Calculated properties

Al₇BN₈ [Cm], Pᵢ defect, ordered alloy
functional: hybrid DFT (HSE06)
P–N nearest-neighbour bond length for charge +3: 1.67 Å
P–N nearest-neighbour bond length for charge +1: 1.76 Å
P–B nearest-neighbour bond length for charge 0: 1.82 Å
P–B nearest-neighbour bond length for charge -1: 1.84 Å
P–B nearest-neighbour bond length for charge -3: 1.94 Å

boron nitride (BN) [F4̄3m], Pᵢ defect
functional: DFT (r2SCAN)
remark: this charge state isn't settled
P–N nearest-neighbour bond length for charge 0: 1.68 Å